According to DD-PBE0 on HSE06 geometries, Fe on Ga's site in wurtzite GaN (space group P63mc) (charge 0, spin 5/2, about C3v symmetry, nucleus: Ga with 4 N at 1.94 to 1.95 Å, 3.19 Å from the atom with the most spin, mean of 6 alike) (remark: the sign means little, as η is near 1) has an e²qQ/h for ⁶⁹Ga of -1.92 MHz.